HSE06 hybrid DFT run on N on O's site with added F near the interface of amorphous Al2O3 on amorphous InGaZnO4, 2.5 Å into the amorphous InGaZnO4 from interface 1 (remark: one site in one model; shallow levels aren't counted; includes a wider rearrangement of the stack; a more oxidized form may be more stable) finished: stable charge with the Fermi level at the VBM of amorphous InGaZnO4 = 4 e
r2SCAN+rVV10 on rev-vdW-DF2 geometries run on bare Re(0001) surface, ordered monolayer of the phosphonic acid C12H27O3P (R-PO(OH)2 → RPO3H* + ½ H2, R = dodecyl) (remark: this kind of calculation missed its lab check) finished: packing density with the lowest energy per molecule (out of 3.81, 4.36 and 5.08) = 4.36 molecules/nm²
RPBE on rescaled r2SCAN geometries run on RhSi [Pnma], Br trapped at a vacancy of Rh, Br next to 6 Si and 1 Rh, including the vacancy's formation, Br taken from Br2 gas, removed Rh referred to the pure element (remark: not checked against measurements) finished: solution energy (without zero-point energy) = 5.09 eV, solution energy (with zero-point energy from r2SCAN) = 5.12 eV
r2SCAN+rVV10 run on otherwise clean GaP(110), reaction AsH2* → AsH* + H* (decomposition of an adsorbed fragment; the group's H moves to a surface P atom that is three or more bonds from its site, and its As atom bonds to a surface P atom that is three or more bonds from its site) at two bonded surface atoms (Ga-AsH2 and P-H), 1.25 nm² cell (remark: its k-points omit Γ, so the gap may be too wide; the saddle may be that of another motion) finished: calculated gap of the thin slab with its surface states (at the transition state) = 0.26 eV
r2SCAN+rVV10 with HSE06 band edges run on BiSbTe₃ [P2/m, no. 10], cobalt on the antimony site, an ordered alloy, in the growth that favours it most, with chemical potentials relative to the elements of -0.37 eV for Co and -0.14 eV for Sb (remark: an unsure finite-size correction; not checked against measurements) finished: formation energy with Fermi level at valence band top (charge 0) = 1.34 eV, formation energy with Fermi level at valence band top (charge -1) = 1.37 eV, formation energy with Fermi level at valence band top (charge -2) = 1.79 eV, formation energy with Fermi level in mid gap = 1.07 eV
HISS run on an As dangling bond (backed by two Ga and one As) with added OH near the interface of Al2O3 on As-terminated GaAs(001), 1.2 Å into the GaAs from interface 2, the lower As-terminated (001) face of GaAs against Al2O3 (remark: one site in one model; the site was built around H, so may be tight; a lower structure may be missing; the passivant also bonds to other atoms; not checked against measurements) finished: binding energy (positive if bound) relative to a free OH radical (Fermi level at the VBM of GaAs) = 3.59 eV
rev-vdW-DF2 run on MoO₂* on Mo(111), 1.2 nm² cell finished: work function (0.8 per nm²) = 4.36 eV, mean Bader charge per adsorbate (0.8 per nm²) = -1.50 e, work function (2.5 per nm²) = 5.01 eV, mean Bader charge per adsorbate (2.5 per nm²) = -1.27 e, work function (3.3 per nm²) = 4.97 eV, mean Bader charge per adsorbate (3.3 per nm²) = -1.26 e
r2SCAN meta-GGA run on α-Al₂O₃, interstitial tantalum, net spin 2 μB at charge -1 and 1 μB at charge -2, in a metastable form at charge -2 (remark: one charge is never the lowest (negative U); the spin is unsure; this method missed its lab check) finished: transition level above valence band (-1/-2) = 6.33 eV, transition level below conduction band (-1/-2) = 0.82 eV
r2SCAN ΔSCF run on 4H-SiC [P63mc], Be on Si's site next to F on C's site, 4H polytype, charge -1, on the C site with 4 Si at 1.89 Å and the Si site with 4 C at 1.89 to 1.90 Å, atom: Si with 1 F at 1.67 Å and 3 C at 1.83 to 1.86 Å, 1.7 Å from the defect (remark: such values missed their lab check; the frozen core may make Si's shifts 10 to 20% too large) finished: core-level Si 2p binding-energy shift (relative to the same site in the perfect crystal) = 0.64 eV, core-level Si 2p binding-energy shift (relative to the mean over Si's sites in the perfect crystal) = 0.63 eV, initial-state part of the Si 2p shift (relative to the same site in the perfect crystal) = 0.47 eV, final-state (screening) part of the Si 2p shift (relative to the same site in the perfect crystal) = 0.17 eV
rev-vdW-DF2 run on S/1T-SnS₂ monolayer (single adatom) (remark: not checked against measurements) finished: adsorption energy from the free atom (negative if bound) = -2.266 eV
DD-PBE0 on HSE06 geometries run on zinc-blende Si₀.₅Ge₀.₅ [F4̄3m, no. 216], vacancy–tin complex (V_Si–Sn_Ge), an ordered alloy, charge -1, spin 1/2, about Cs symmetry, nucleus: Si with 4 Ge at 2.39 to 2.40 Å, 7.14 Å from the atom with the most spin, mean of 2 alike (remark: sensitive to the k-mesh; the isotropic part lacks core polarization) finished: isotropic ²⁹Si hyperfine coupling a = -3.78 MHz, axial ²⁹Si hyperfine coupling b (A∥ = a + 2b) = -1.80 MHz
HSE06 on r2SCAN geometries run on amorphous Ga-Zn mixed oxide with a molar Ga-to-Zn ratio of 1:2, Ga atom (bonded to 4 O at 1.81 to 1.89 Å) (the lower in coupling of 2 such), defect-free, quenched sample 4 (remark: such values missed their lab check; a learned potential made the glass) finished: quadrupole coupling C_Q of ⁷¹Ga = -12.7 MHz
LDA on r2SCAN+rVV10 geometries run on slab model of the orthorhombic Pca21 ZrO₂ (010) surface (free-standing, 6 cation layers), polar axis c, 2×1 cell, bare, doped with 1 Ti for Zr per 54 Å² cell, dopants in the outermost cation layer (remark: not checked against measurements) finished: solution energy (taking up rutile TiO2 and giving off monoclinic ZrO2) = -0.470 eV per Ti, change on doping in the vacuum-level step (face near the dopants minus far face) = -0.13 eV
LAK on r2SCAN geometries run on amorphous In-Zn oxide (In:Zn = 1:2), In atom (bonded to 5 O; 3.12 Å from the defect) at interstitial H (charge -1; as a hydroxyl; nearest metals Zn at 2.5 Å, Zn at 2.5 Å, In at 2.7 Å, In at 2.9 Å and Zn at 3.0 Å) (remark: such values missed their lab check, which had only other elements; a learned potential made the glass; it may ionize in a larger cell; metals trap two of the electrons, and in HSE06 such forms are almost never as stable as charge +1; includes a lasting rearrangement of the glass) finished: quadrupole coupling C_Q of ¹¹⁵In = -113 MHz
DFT-LDA run on perovskite SrZrO3 with 6 Sn for Zr in 8 formula units, one quasi-random cell, stress-free, space group P21/m, pseudocubic axes a ≤ b ≤ c (remark: the same calculation in r2SCAN+rVV10 missed its lab check) finished: soft-mode frequency along a = 144 cm-1, soft-mode frequency along b = 154 cm-1, soft-mode frequency along c = 154 cm-1, soft-mode share of the ionic permittivity along a = 0.21, soft-mode share of the ionic permittivity along b = 0.15, soft-mode share of the ionic permittivity along c = 0.12
HISS run on As dangling bond (backed by one As, one Ga and one In) with added SH near the interface of Al₂O₃ on As-terminated In₀.₅Ga₀.₅As(001), 1.3 Å into the In0.5Ga0.5As from interface 2, the lower As-terminated (001) face of In0.5Ga0.5As against Al2O3 (remark: one site in one model; shallow levels aren't counted; a lower structure may be missing; the passivant also bonds to other atoms; the passivant doesn't stay bonded at the defect; the defect moves or rebonds away from this site; a nearby site is lower; a lower state of another sort isn't counted; its depth differs with its charge) finished: stable charge with the Fermi level at the VBM of In0.5Ga0.5As = 0.00 e, stable charge with the Fermi level at the CBM of In0.5Ga0.5As = -2 e
HSE06 hybrid DFT run on cubic SrTiO3 [Pm-3m], Re on Ti's site (remark: a less sure level) finished: emission width at 300 K (hole capture at charge +2) = 0.71 eV
HSE06 hybrid DFT run on O vacancy near the interface of SiO₂ on the polar faces of 4H-SiC, 5.6 Å into the amorphous SiO2 from interface 2, the C face, (000-1), of 4H-SiC against SiO2, total charge 0, reaction: Si-Si + H2 → Si-H + H-Si (remark: one path at one site in one model; not checked against measurements) finished: forward barrier = 2.48 eV, reverse barrier = 2.94 eV, reaction energy (final less initial state) = -0.46 eV
ωB97M-V/SMD//B3LYP-D4 run on HF attack on an In(OH)₂(H₂O)-AsH₂ cluster representing InAs with In–As bond rupture in aqueous medium, 6 further explicit waters, etchant at 1 mol/L, a path on which the metal first binds the new group (remark: this method missed its lab check; includes the metal's uptake of water; the metal may hold too few waters) finished: Gibbs energy of the reactant complex relative to the separated reactants (25 °C) = -39.8 kJ/mol, Gibbs energy of the first transition state relative to the separated reactants (H transfer, 25 °C) = 51.7 kJ/mol, Gibbs energy of the first intermediate relative to the separated reactants (with the bond whole and no new group other than water on the metal, 25 °C) = 13.2 kJ/mol, Gibbs energy of the second transition state relative to the separated reactants (In-F forms, 25 °C) = 29.8 kJ/mol, Gibbs energy of the second intermediate relative to the separated reactants (with the bond whole and a new group other than water on the metal, 25 °C) = -3.1 kJ/mol, Gibbs energy of the third transition state relative to the separated reactants (In-As breaks, 25 °C) = 8.2 kJ/mol
r2SCAN meta-GGA run on amorphous InGaZnO_x (In/Ga/Zn molar ratio 3/1/1), In atom (bonded to 6 O; 2.81 Å from the defect) at interstitial H (charge -1; as a hydroxyl; nearest metals Ga at 2.4 Å, Zn at 2.5 Å, In at 2.6 Å, In at 2.8 Å and In at 2.9 Å) (remark: not checked against measurements; a learned potential made the glass; it may ionize in a larger cell; metals trap two of the electrons, and in HSE06 such forms are almost never as stable as charge +1; includes a lasting rearrangement of the glass; without the cell's charged background, about 0.2 eV higher per unit of positive charge; with the core hole its sign may differ) finished: initial-state In 1s binding-energy shift (relative to its element's mean in the defect-free film) = 0.04 eV, initial-state In 1s binding-energy shift (relative to the same atom without the defect) = 0.14 eV
ωB97M-V//r2SCAN+rVV10 run on (101̄0) surface of LaCl₃, reaction La(Me2amd)2* + Cl* → La vacancy + LaCl(Me2amd)2(g) (Me2amd = N,N'-dimethylacetamidinate) at a top La atom (originally bonded to 8 Cl), 1.96 nm² cell (remark: not checked against measurements) finished: desorption energy of the etch product = 5.13 eV
HSE06 ΔSCF on r2SCAN+rVV10 geometries run on α-cristobalite SiO2(101) with 4.9 single silanols per nm², surface O atom (bonded to H and Si, and to Ru of the adsorbate; level with the adsorbate-free surface's top heavy atom) beside the adsorbed product of the step O-Ru(EtCp)* + O3 → O-Ru(EtCpO3)* (earlier: Ru(EtCp)(dmpd) binds at O-H and loses dmpd as Hdmpd; dmpd = 2,4-dimethylpentadienyl), coverage 0.61 per nm² (remark: its lab check passed, but had no case like this; the product may have lower forms) finished: core-level O 1s binding energy (from the vacuum level of the adsorbate-free surface, calibrated to one measured line) = 539.05 eV, core-level O 1s binding-energy shift (relative to the substrate's own line) = 1.10 eV
r2SCAN ΔSCF on HSE06 geometries run on a-ZrO₂ on a-Al₂O₃, O atom (bonded to 3 Zr at 2.02 to 2.65 Å; 5.3 Å from the defect's centre; 5.2 Å into the amorphous ZrO2 from the other interface) at an O vacancy (charge +2; 1.8 Å into the amorphous ZrO2 from the interface) in a stack (remark: atoms' shifts narrowly missed their lab check; one small model of the interface; includes a wider rearrangement of the stack) finished: core-level O 1s binding-energy shift (relative to the same atom without the defect) = 0.51 eV
RPBE run on O diffusion along the Σ13 (431)[-111] symmetric tilt grain boundary in bcc W (remark: the same calculation in r2SCAN missed its lab check) finished: migration barrier of the interstitial O (along [-111]) = 0.76 eV, migration barrier of the interstitial O (along [2-57]) = 1.56 eV